Simulation summary

With r²SCAN+rVV10, we obtain for the (102) surface of AgCu2AsTe4 (I-42m) a H adsorption energy with the functional used in this calculation of -0.12 eV.
Calculations on Hf3Se2(001) surface (I4/mmm, tetragonal) (slab: large) with r²SCAN+rVV10 yield a H adsorption energy with the functional used in this calculation of 0.62 eV.
Calculations on the (010) surface of Li4P2O7 (P-1) with r²SCAN yield a H adsorption energy with the functional used in this calculation of 2.26 eV.